Computed values

When the (110) surface of La₄SiAs₂ [I-42d, No. 122] (terminated by a half layer of Si over LaAs) is calculated with r2SCAN+rVV10, the average surface energy of the two slab faces is 1.17 J m-2 and the average tensile surface stress (τ_11 + τ_22)/2 is 0.1 N/m.